Simulation summary

* Pd4Ag (#166), (10-11)-oriented surface, 4.8 Å thick layer: r2SCAN (remark: doubtful) DOS near EF (about ±0.2 eV) 1.535 states/eV per atom
* CsAuF6 (R-3), (11-20) surface, 11.9 Å film: optB88-vdW ionisation energy 8.90 eV
* Zr3Se4 (#12): PET-MAD-S 1.6 (machine-learned potential) G_Hill 33.96 GPa, E_Hill 88.70 GPa, ν (Hill average) 0.306, speed of sound (longitudinal, polycrystalline) 4.472 km/s, speed of sound (shear waves, polycrystal) 2.364 km/s, θD^el 276.6 K
* MoP (P3m1), Pt substituting for Mo, 1 in 18: r2SCAN DOS near EF (about ±0.4 eV) 0.373 states/eV per atom